Calculated properties

r²SCAN+rVV10 on rescaled rev-vdW-DF2 geometries gives the Si-terminated CoSi2(111) slab with Ti substituted at one Si site 1.5 Å below the surface (remark: the same calculation in rev-vdW-DF2 missed its lab check on pure metals; the thin clean slab is slightly more stable with its upper planes slid) an energy to replace one silicon atom with titanium using the elemental solids as reservoirs of -0.15 eV and an E_segr from a like site at 6.1 Å depth to this site (negative if exothermic) of -0.11 eV.
r²SCAN+rVV10 on rescaled rev-vdW-DF2 geometries predicts that O in place of one Ru atom 4.2 Å below the Al/Ru-terminated RuAl(110) surface (O relaxes off the site) (remark: the same calculation in rev-vdW-DF2 missed its lab check on pure metals; the slab may have a lower magnetic state) has a formation energy of substitutional O on the Ru site relative to H2O(g) − H2(g) and Ru(s) of 2.64 eV.
RPBE on rescaled rev-vdW-DF2 geometries predicts that B in place of one Si atom 1.4 Å below the Si-terminated NiSi2(111) surface (remark: the same calculation in rev-vdW-DF2 missed its lab check on pure metals) has an E_form(B_Si) with respect to BH3(g) − 3/2 H2(g) and solid Si of 0.69 eV and an E_segr from a like site at 4.6 Å depth to this site (negative if exothermic) of -0.03 eV.
rev-vdW-DF2 gives N in place of one Mo atom 5.2 Å below the Mo(111) surface (N relaxes off the site) (remark: this method missed its lab check on pure metals) an E_form(N_Mo) with respect to NH3(g) − 3/2 H2(g) and solid Mo of 2.36 eV.
RPBE on rescaled rev-vdW-DF2 geometries gives one C solute atom at a substitutional site 1.7 Å under the FM Ni(100) surface (C displaced from the lattice site after relaxation) (remark: the same calculation in rev-vdW-DF2 missed its lab check on pure metals) a substitutional incorporation energy of C from CH4 gas, with 2 H2 released and the displaced Ni placed in ferromagnetic solid Ni of 2.16 eV and an E_segr from a like site at 5.2 Å depth to this site (negative if exothermic) of -1.17 eV.
rev-vdW-DF2 gives platinum substituting for a single nickel atom 4.4 Å beneath the nickel-terminated (100) surface of delta-Ni2Si (indices refer to a cell with b < a < c) (remark: this method missed its lab check on pure metals; the clean slab may be magnetic) a Pt-on-Ni substitutional formation energy E_form with chemical potentials from the elemental solids (Ni ferromagnetic) of 0.01 eV.
RPBE on rescaled rev-vdW-DF2 geometries predicts that O_Mo defect 1.2 Å beneath the Si-terminated hexagonal MoSi2(10-11) surface (O displaced from the lattice site after relaxation) (remark: the same calculation in rev-vdW-DF2 missed its lab check on pure metals) has a formation energy of substitutional O on the Mo site relative to H2O(g) − H2(g) and Mo(s) of 1.18 eV and an E_segr from a like site at 4.6 Å depth to this site (negative if exothermic) of -2.40 eV.
rev-vdW-DF2 gives Ag in place of one W atom 4.6 Å below the W(100) surface (remark: this method missed its lab check on pure metals) an energy to replace one tungsten atom with silver using the elemental solids as reservoirs of 2.53 eV.
rev-vdW-DF2 predicts that the Si-terminated NbSi2(10-12) slab with Ag substituted at one Si site 1.9 Å below the surface (remark: this method missed its lab check on pure metals) has an energy to replace one silicon atom with silver using the elemental solids as reservoirs of 2.42 eV and an E_segr from a like site at 4.1 Å depth to this site (negative if exothermic) of 0.04 eV.
r²SCAN+rVV10 on rescaled rev-vdW-DF2 geometries gives Pt-substituted Rh(100) (one host atom replaced in the top layer) (remark: the same calculation in rev-vdW-DF2 missed its lab check on pure metals) an energy to replace one rhodium atom with platinum using the elemental solids as reservoirs of -0.43 eV and an E_segr from a like site at 3.7 Å depth to this site (negative if exothermic) of -0.35 eV.
RPBE on rescaled rev-vdW-DF2 geometries gives N in place of one Al atom 2.2 Å below the Al/Rh-terminated RhAl(110) surface (N relaxes off the site) (remark: the same calculation in rev-vdW-DF2 missed its lab check on pure metals) an E_form(N_Al) with respect to NH3(g) − 3/2 H2(g) and solid Al of 5.40 eV and an E_segr from a like site at 4.3 Å depth to this site (negative if exothermic) of -0.63 eV.
r²SCAN+rVV10 on rescaled rev-vdW-DF2 geometries predicts that I in place of one Si atom 4.4 Å below the Co/Si-terminated CoSi(100) surface (remark: the same calculation in rev-vdW-DF2 missed its lab check on pure metals; the slab may have a lower magnetic state; the clean slab may be magnetic) has a formation energy of substitutional I on the Si site relative to HI(g) − 1/2 H2(g) and Si(s) of 5.98 eV.